Q: What does PW91 give for antiperovskite ZnMn₃C (ferromagnetic (111) planes stacked antiferromagnetically)?
A: The N(E) within ~0.4 eV of EF is 0.914 states/eV per atom and the maximum local spin moment is 1.867 Bohr magnetons.
In the lab, ZnMn3C (cubic, Pm-3m) shows an ordered moment of 1.6 μB (for Mn, ferromagnetic cubic phase, between 233 K and 380 K).

Q: What does DFT (PBE) give for CsSnClI2 in Pmmm (-1.5% uniaxial strain along [010])?
A: The unit-cell parameter a is 4.664 Å, the b is 5.452 Å, the lattice parameter c is 8.559 Å, the crystallographic density Dx is 4.127 g/cm3, the average nearest-neighbor distance is 3.215 Å and the minimum first-shell coordination distance d_min of Cl is 2.726 Å.